Simulation summary

calcium manganese oxide Ca<sub>2</sub>MnO<sub>3</sub> (Immm)
functional: r2SCAN+U
one-dimensional r.m.s. amplitude of vibration of calcium atoms at 298 K: 0.070 Å
one-dimensional r.m.s. amplitude of vibration of manganese atoms at 298 K: 0.089 Å
one-dimensional r.m.s. amplitude of vibration of oxygen atoms at 298 K: 0.083 Å

YPt2Sn (P63/mmc)
functional: DFT (r2SCAN)
one-dimensional r.m.s. amplitude of vibration of yttrium atoms at 298 K: 0.075 Å
one-dimensional r.m.s. amplitude of vibration of platinum atoms at 298 K: 0.079 Å
one-dimensional r.m.s. amplitude of vibration of tin atoms at 298 K: 0.080 Å

Sr-Ca-Pb compound SrCaPb (Pnma)
functional: DFT (r2SCAN)
one-dimensional r.m.s. amplitude of vibration of strontium atoms at 298 K: 0.126 Å
one-dimensional r.m.s. amplitude of vibration of calcium atoms at 298 K: 0.117 Å
one-dimensional r.m.s. amplitude of vibration of lead atoms at 298 K: 0.111 Å

ZnSiAsP (Cc)
functional: DFT (r2SCAN)
one-dimensional r.m.s. amplitude of vibration of zinc atoms at 298 K: 0.097 Å
one-dimensional r.m.s. amplitude of vibration of silicon atoms at 298 K: 0.079 Å
one-dimensional r.m.s. amplitude of vibration of arsenic atoms at 298 K: 0.080 Å
one-dimensional r.m.s. amplitude of vibration of phosphorus atoms at 298 K: 0.080 Å

Ga<sub>4</sub>SiO<sub>8</sub> (C2/m)
functional: DFT (r2SCAN)
one-dimensional r.m.s. amplitude of vibration of gallium atoms at 298 K: 0.060 Å
one-dimensional r.m.s. amplitude of vibration of silicon atoms at 298 K: 0.062 Å
one-dimensional r.m.s. amplitude of vibration of oxygen atoms at 298 K: 0.072 Å

Y<sub>2</sub>O<sub>6</sub>Se (I4<sub>1</sub>/acd)
functional: DFT (r2SCAN)
one-dimensional r.m.s. amplitude of vibration of yttrium atoms at 298 K: 0.066 Å
one-dimensional r.m.s. amplitude of vibration of selenium atoms at 298 K: 0.067 Å
one-dimensional r.m.s. amplitude of vibration of oxygen atoms at 298 K: 0.086 Å

LiNbO3-type lithium osmate (R3c)
functional: DFT (r2SCAN)
one-dimensional r.m.s. amplitude of vibration of lithium atoms at 298 K: 0.116 Å
one-dimensional r.m.s. amplitude of vibration of osmium atoms at 298 K: 0.047 Å
one-dimensional r.m.s. amplitude of vibration of oxygen atoms at 298 K: 0.072 Å

gadolinium tungsten oxide Gd<sub>2</sub>W<sub>4</sub>O<sub>15</sub> (P2<sub>1</sub>/c)
functional: DFT (r2SCAN)
one-dimensional r.m.s. amplitude of vibration of gadolinium atoms at 298 K: 0.083 Å
one-dimensional r.m.s. amplitude of vibration of tungsten atoms at 298 K: 0.087 Å
one-dimensional r.m.s. amplitude of vibration of oxygen atoms at 298 K: 0.126 Å

La<sub>2</sub>(HPO<sub>3</sub>)<sub>3</sub>·2H<sub>2</sub>O (P-1)
functional: DFT (r2SCAN)
one-dimensional r.m.s. amplitude of vibration of lanthanum atoms at 298 K: 0.092 Å
one-dimensional r.m.s. amplitude of vibration of hydrogen atoms at 298 K: 0.205 Å
one-dimensional r.m.s. amplitude of vibration of phosphorus atoms at 298 K: 0.096 Å
one-dimensional r.m.s. amplitude of vibration of oxygen atoms at 298 K: 0.131 Å

Rh-Sn compound RhSn<sub>2</sub> (I4/mcm)
functional: DFT (r2SCAN)
one-dimensional r.m.s. amplitude of vibration of rhodium atoms at 298 K: 0.089 Å
one-dimensional r.m.s. amplitude of vibration of tin atoms at 298 K: 0.081 Å

Hg<sub>2</sub>KO<sub>2</sub>I (P6<sub>2</sub>22)
functional: r2SCAN+rVV10
one-dimensional r.m.s. amplitude of vibration of potassium atoms at 298 K: 0.180 Å
one-dimensional r.m.s. amplitude of vibration of mercury atoms at 298 K: 0.152 Å
one-dimensional r.m.s. amplitude of vibration of oxygen atoms at 298 K: 0.165 Å
one-dimensional r.m.s. amplitude of vibration of iodine atoms at 298 K: 0.162 Å

Gd<sub>2</sub>OSe<sub>2</sub> (Pnma)
functional: DFT (r2SCAN)
one-dimensional r.m.s. amplitude of vibration of gadolinium atoms at 298 K: 0.084 Å
one-dimensional r.m.s. amplitude of vibration of oxygen atoms at 298 K: 0.083 Å
one-dimensional r.m.s. amplitude of vibration of selenium atoms at 298 K: 0.092 Å